Calculated properties

[DFT-r2SCAN] InGeSi [P-3m1]: formation energy per atom = 0.01 eV/atom
[DFT-r2SCAN] ScHfPt6 [R-3m, #166]: formation energy per atom = -1.12 eV/atom
[r2SCAN+rVV10] Ag3ScZrTe5 [P-1, #2]: formation energy per atom = -0.69 eV/atom
[DFT-r2SCAN] HfAgSn2 [I4/mmm]: formation energy per atom = -0.09 eV/atom
[r2SCAN+rVV10] BaWC2 [Cm, #8]: formation energy per atom = -0.04 eV/atom
[r2SCAN+U+rVV10] InGeF7 [Pnma, #62], spin polarization neglected: formation energy per atom = -2.70 eV/atom
[r2SCAN+rVV10] NiTi2Te5 [C2/m, #12]: formation energy per atom = -0.61 eV/atom
[DFT-r2SCAN] wadsleyite (dimagnesium silicate) [Imma, #74]: formation energy per atom = -3.04 eV/atom [lab value: formation enthalpy = -2142 kJ/mol, or -3.1715 eV/atom (β, 298 K)]
[r2SCAN+rVV10] BiIr2O7 [P21/c]: formation energy per atom = -0.89 eV/atom
[DFT-r2SCAN] Ni13Pt2 [P-1, #2]: formation energy per atom = 0.04 eV/atom
[r2SCAN+rVV10] gallium bismide (GaBi) [Pnnm, #58]: formation energy per atom = 0.07 eV/atom
[DFT-r2SCAN] MgAl2RuO6 [R-3, #148]: formation energy per atom = -2.52 eV/atom
[DFT-r2SCAN] LaAg [Cmcm, #63]: formation energy per atom = -0.26 eV/atom
[rev-vdW-DF2] Tb2SI2 [R-3m]: formation energy per atom = -1.71 eV/atom
[r2SCAN+U] CaAgCoF6 [P212121, #19]: formation energy per atom = -2.63 eV/atom
[DFT-r2SCAN] Ca4SnO5 [P21/m]: formation energy per atom = -2.79 eV/atom